Calculated properties

[r2SCAN+rVV10] KBa2O(041) surface (space group Cmme): surface energy per unit area = 0.24 J/m²